First-principles data

| Formula | System | Functional | Remark | Result |
|---|---|---|---|---|
| splitting of surface-bound SiH3Cl into adsorbed SiH3 and one chlorine adatom on the silicon-terminated (110) face of Mo3Si precovered with 17.0 oxygen atoms per square nanometer | periodic surface cell of 1.35 square nanometres | harmonic transition-state theory on r²SCAN+rVV10//rev-vdW-DF2 | the same calculation in rev-vdW-DF2 missed its lab check on clean surfaces' barriers; the surface itself rearranges; the layer rearranges into a lower form than its reference; it may split as it lands; the layer has a lower arrangement that the search missed; the barrier may be too high, as the path starts above the reactants' lowest state; counts from the reactant's rearranged layer; the top may be too high, as its layer is in a higher form than the reactant's; the search may have missed a lower arrangement of the layer; may include a further rebuilding of the surface | log10 of the forward rate constant in s⁻¹ (200 °C) -20.9; log10 of the forward rate constant in s⁻¹ (300 °C) -15.3; log10 of the forward rate constant in s⁻¹ (400 °C) -11.4 |
| amorphous Ga-Zn oxide (Ga:Zn = 1:5) | O atom (bonded to 4 Zn; 2.95 Å from the defect) at an O vacancy holding two H (charge +2; as one H on metal and a hydroxyl; the missing O was bonded to 4 Zn; nearest metals Zn at 1.9 Å, Zn at 2.0 Å, Zn at 2.4 Å, Zn at 2.7 Å and Zn at 3.5 Å) | r²SCAN | such values missed their lab check; a learned potential made the glass; the sign means little, as η is near 1 | quadrupole coupling C_Q of ¹⁷O -1.69 MHz; field-gradient asymmetry η 0.97 |